formula	symmetry	system	functional	result
PtCuAl₄	P4/mmm, #123	(101) surface plane, 10.1 Å slab	PBEsol	mean nearest-neighbor separation 2.471 Å; distance between the top and bottom atomic planes of the slab 7.894 Å; minimum interatomic distance 2.442 Å
orthorhombic Cu2GeSe3	Imm2	(010) surface, 17.8 Å film	PBE	mean nearest-neighbor separation 2.389 Å; distance between the top and bottom atomic planes of the slab 16.00 Å; minimum interatomic distance 2.351 Å
GeSb₂Se₄	R3m, #160	isolated sheet, 1L	rev-vdW-DF2	mean nearest-neighbor separation 2.784 Å; separation of the outermost nuclei along the surface normal 10.53 Å; unit cell dimension a 3.990 Å
WMoN2	Imm2	(100) surface, 5.7 Å film	PBEsol	mean nearest-neighbor separation 2.074 Å; distance between the top and bottom atomic planes of the slab 4.109 Å; minimum interatomic distance 2.037 Å
Ag₂InGaSe₄	I4̄, #82	(100) surface plane, 12.0 Å slab	r2SCAN	mean nearest-neighbor separation 2.458 Å; distance between the top and bottom atomic planes of the slab 12.55 Å; minimum interatomic distance 2.273 Å
vanadium(IV) selenide	P3̄m1, #164	isolated sheet, layer count 4	PBE+D3(BJ)	mean nearest-neighbor separation 2.473 Å; separation of the outermost nuclei along the surface normal 21.14 Å; average layer-to-layer distance 5.990 Å
HgZnS2	R3m	(11-20) surface, 5.9 Å film	r2SCAN	mean nearest-neighbor separation 2.328 Å; distance between the top and bottom atomic planes of the slab 4.498 Å; minimum interatomic distance 2.262 Å
CsK3	P4/mmm	(110) surface, 15.1 Å film	PBEsol	mean nearest-neighbor separation 4.586 Å; distance between the top and bottom atomic planes of the slab 12.57 Å; minimum interatomic distance 4.478 Å